When a surface Ta atom (bonded to H and 10 Ta; level with the adsorbate-free surface's top heavy atom; one of 2 alike) beside reacted C2H4 (split into C2H2 (on Ta) and 2 × H (on Ta)) on clean Ta(110) (coverage 0.81 per nm²) is calculated with RPBE ΔSCF on r2SCAN+rVV10 geometries (remark: other products may be lower), the Ta 4f7/2 core-level binding energy relative to EF (calibrated against one experimental peak) is 21.90 eV and the Ta 4f7/2 core-level shift with respect to the substrate line is 0.33 eV.